1. Ru thermal ALD on Ru(0001) with RuCl4 as the precursor and H2 as the co-reactant, doses: 10 Pa for 2 s then 100 Pa for 10 s, with 5 s purges: a mean-field microkinetic model on r2SCAN+rVV10//rev-vdW-DF2 (worse than guessing on published processes) (remark: this model missed its lab check; the precursor may be bound too weakly, as this method favours another spin; unlimited, CVD-like growth from an endless supply of gas; the outcome rests on a by-product's vapour pressure, which is very unsure) net Ru GPC at 400 °C 3.0 atoms/nm²